First-principles data

wurtzite AlN (P6₃mc, No. 186), Li_Al–Zn_Al pair, charge 0, spin 3/2, about Cs symmetry, nucleus: Al with 4 N at 1.87 to 1.89 Å, 1.89 Å from the atom with the most spin, mean of 2 alike, the higher in isotropic coupling's size of 2 such | r2SCAN on HSE06 geometries (remark: the isotropic part lacks core polarization) | ²⁷Al isotropic hyperfine coupling constant: -9.03 MHz | ²⁷Al anisotropic hyperfine constant b (A∥ = a + 2b): 0.30 MHz
α-Al₂O₃ (R-3c, No. 167), Nb_Al, charge 0, spin 1, about C3 symmetry, nucleus: Al with 6 O at 1.84 to 1.97 Å, 2.86 Å from the atom with the most spin, mean of 3 alike | HSE (remark: the isotropic part lacks core polarization) | ²⁷Al isotropic hyperfine coupling constant: 1.55 MHz | ²⁷Al anisotropic hyperfine constant b (A∥ = a + 2b): 0.70 MHz